Calculated properties

Q: What does PBEsol give for Ni<sub>9</sub>Fe<sub>2</sub>Mn (Cmmm, orthorhombic)?
A: The density of states within about 0.4 eV of the Fermi level is 0.831 states/eV per atom, the spin polarisation near the Fermi level is -37.78 % and the largest spin moment on one atom is 3.264 μB.

Q: What does PBE give for an isolated sheet of SnHfSe<sub>2</sub>Te<sub>2</sub>?
A: The density of states within about 0.2 eV of the Fermi level is 0.184 states/eV per atom.